Calculated properties

[r2SCAN] AlLaBr6 (space group P4_122, #91): V/N = 48.7 Å³ per atom
[r2SCAN] Nb5Ga2N4 (space group P-6m2, #187), non-spin-polarized: V/N = 12.7 Å³ per atom